{"compound": "monoclinic HfO2", "system": "tin-on-hafnium substitution (Sn_Hf), defects of charge -2, no scattering by free electrons or holes, mean over crystal directions", "method": "r2SCAN + T-matrix and Boltzmann transport", "remark": "this method missed its lab check on dopants that give free carriers; the defect's scattering is probably a little low; the host's anharmonic force constants fit less well than usual", "lattice thermal conductivity at 300 K (1e17 defects/cm³) [W/(m K)]": 13.0, "lattice thermal conductivity at 300 K (1e18 defects/cm³) [W/(m K)]": 13.0, "lattice thermal conductivity at 300 K (1e19 defects/cm³) [W/(m K)]": 12.7, "lattice thermal conductivity at 300 K (1e20 defects/cm³) [W/(m K)]": 10.8, "lattice thermal conductivity at 300 K (1e21 defects/cm³) [W/(m K)]": 5.77}
{"compound": "model ruthenium native oxide, disordered RuO2 on Ru(0001), OH density 3.8 per nm²", "system": "tricarbonyl(trimethylenemethane)ruthenium adsorbed on a full inhibitor layer of (dimethylamino)trimethylsilane (bound by SiMe3(NMe2) + H* → SiC3H9* + C2H7N; 2.5 per nm²), simulation cell cross-section 1.57 nm²", "method": "transition-state theory on r2SCAN+rVV10", "remark": "not checked against measurements; one patch of a glass that a learned potential made; with estimated vibrations", "log10 of the rate constant of molecular desorption in s⁻¹ (150 °C)": 12.4}
{"compound": "alpha-quartz SiO2", "system": "hafnium-vacancy pair (Hf_Si–Vac_O), charge +1, spin 1/2, about C1 symmetry, nucleus: O with 2 Si at 1.58 to 1.64 Å, 1.58 Å from the atom with the most spin", "method": "r2SCAN on HSE06 geometries", "remark": "this charge is never the stable one", "quadrupole coupling eQVzz/h of ¹⁷O [MHz]": -5.03, "net spin on the atom (in its Voronoi cell) [electrons]": 0.074}
{"compound": "SnCl4 + CH3OH → Sn(CH3O)Cl3 + HCl (gas-phase protonolysis)", "method": "transition-state theory with Eckart tunneling on ωB97M-V//ωB97X-D3(BJ)", "remark": "this method missed its lab check on rates", "log10 of the rate constant in cm³ molecule⁻¹ s⁻¹ (100 °C, high-pressure limit)": -20.7, "log10 of the rate constant in cm³ molecule⁻¹ s⁻¹ (200 °C, high-pressure limit)": -19.2, "log10 of the rate constant in cm³ molecule⁻¹ s⁻¹ (300 °C, high-pressure limit)": -18.2, "log10 of the rate constant in cm³ molecule⁻¹ s⁻¹ (400 °C, high-pressure limit)": -17.5}
{"compound": "gaseous Mo(NtBu)(NH2)2", "system": "name: diamido(tert-butylimido)molybdenum", "method": "ωB97X-D3(BJ)", "remark": "a ground state's spin is unsure", "zero-point energy [eV]": 4.822}
{"compound": "SiBr3CH3(ads) on the mixed Mo–Si termination of tetragonal MoSi2(110)", "method": "r2SCAN+rVV10//rev-vdW-DF2", "remark": "the same calculation in rev-vdW-DF2 missed its lab check", "adsorption energy (negative if bound) [eV]": -2.18, "formation energy (against CH4(g), SiH4(g), HBr(g) and H2(g)) [eV]": -4.53}
{"compound": "gas-phase reaction AlF3(C2H4) → AlF3 + C2H4", "method": "CCSD(T)//PBE0-D3(BJ)", "bond dissociation enthalpy at 298 K [kJ/mol]": 62.4}
{"compound": "gaseous HfF4(C2H4)", "system": "name: (ethylene)tetrafluorohafnium", "method": "PBE0-D3(BJ)//ωB97X-D3(BJ)", "remark": "not checked against measurements", "vertical ionization energy [eV]": 11.56, "adiabatic ionization energy (the cation is in loosely held pieces) [eV]": 10.10, "adiabatic electron affinity [eV]": 1.25, "anion vertical detachment energy [eV]": 2.79}
{"compound": "zinc-blende Si0.5Ge0.5", "space_group": "No. 216", "system": "manganese at an interstitial site (Mn_i), ordered alloy, lowest-energy configuration for each charge state", "method": "DFT-HSE06", "remark": "not checked against measurements", "transition level above the valence band top at a hydrostatic volume change of -1.5% (+2/+1) [eV]": 0.343, "transition level above the valence band top at a hydrostatic volume change of +1.5% (+2/+1) [eV]": 0.410, "transition level above the valence band top at -2% biaxial strain in the (001) plane in the most favourable orientation (+2/+1) [eV]": 0.195, "transition level above the valence band top at +2% biaxial strain in the (001) plane in the most favourable orientation (+2/+1) [eV]": 0.232, "transition level above the valence band top at -1% strain under uniaxial stress along [110] in the most favourable orientation (+2/+1) [eV]": 0.283, "transition level above the valence band top at +1% strain under uniaxial stress along [110] in the most favourable orientation (+2/+1) [eV]": 0.342}
{"compound": "Br-transfer step from adsorbed SiBr4 to the W(110) surface, SiBr4* → SiBr3* + Br*", "method": "harmonic transition-state theory on r2SCAN+rVV10//rev-vdW-DF2", "remark": "the same calculation in rev-vdW-DF2 missed its lab check on barriers; it probably has a faster way to split; no saddle, as the path falls straight to the products; a reactant or product has no intact minimum; further bonds break past the saddle", "log10 of the backward rate constant in s⁻¹ (300 °C, per site at unit coverages)": 9.7}
{"compound": "Si", "system": "gallium-iron pair (Ga_Si–Fe_i), charge +1, spin 2, about Cs symmetry, nucleus: Fe with 1 Ga at 2.43 Å and 9 Si at 2.46 to 2.89 Å, part of the defect and with the most spin", "method": "DD-PBE0 on HSE06 geometries", "remark": "transition-metal guests' couplings missed their lab check; the orbital term is left out, and may be large", "isotropic ⁵⁷Fe hyperfine coupling a [MHz]": -10.6, "axial ⁵⁷Fe hyperfine coupling b (A∥ = a + 2b) [MHz]": -1.80}
{"compound": "gaseous BOCl2⁺", "system": "rearranged, cation of: dichlorooxoboron", "method": "ωB97M-V//ωB97X-D3(BJ)", "ground-state spin multiplicity": 1}
{"compound": "amorphous Al2SiO5", "system": "reaction Si-O + NH3 → Si-NH2 + H-O of one molecule with one Si-O bond, at one 1.61 Å bond picked for a low transition state, with the attacked Si bonded to 4 O, and the leaving O to 1 Si and 1 Al at an angle of 122° to the bond", "method": "PBE0-D3(BJ) on r2SCAN+rVV10 geometries", "remark": "a learned potential made the glass", "calculated gap of the cell at Γ (before the molecule comes) [eV]": 6.51, "calculated gap of the cell at Γ (with the molecule beside it, before it reacts) [eV]": 6.48}
{"compound": "TiO2 (rutile phase, 8-f.u. supercell, 6 Ti replaced with Hf)", "system": "single quasirandom supercell with Cm symmetry at zero stress", "method": "r2SCAN+rVV10", "remark": "not checked against measurements", "effective coordination number of Hf": 6, "largest displacement of Hf from its ideal site [Å]": 0.08, "largest displacement of O from its ideal site [Å]": 0.12}
{"compound": "Al", "space_group": "Fm-3m", "system": "cleavage through a sheet of Hf on Al sites in the (111) plane, 3.63 Hf per nm² or 1 per 4 primitive cells of the plane, neutral cell, cut between atomic planes 2.30 Å apart, with Hf in the crystal before cleaving", "method": "DFT-r2SCAN", "Bader charge of Hf [e]": 0.66, "shortest Hf-Al distance [Å]": 2.82, "expansion normal to the sheet [Å]": 0.14}
{"compound": "InMe3 adsorbed on hydroxylated wurtzite ZnO(0001), with 5.6 bridging OH per nm²", "system": "coverage 0.92 per nm², intact", "method": "r2SCAN+rVV10", "remark": "the slab has an unscreened polarization field; at best metastable, as a reacted form is lower in r2SCAN+rVV10; a bond of the surface opens", "net Bader charge on the adsorbate [e]": -0.08, "vacuum level shift on adsorption [eV]": 1.37}